Computed values

A surface O atom (bonded to 3 Hf; 4.6 Å below the adsorbate-free surface's top heavy atom; one of 3 alike) beside reacted F2 (split into 2 × F (on Hf)) on fluorinated monoclinic HfO<sub>2</sub>(-111) surface (18.3 F/nm²) (areal coverage of 0.76 per square nanometer) was studied in r2SCAN+rVV10 (remark: the surface is metastable, as it has a lower form; other products may be lower), where its shortest O–Hf bond equals 2.05 Å and its longest O–Hf bond length equals 2.11 Å.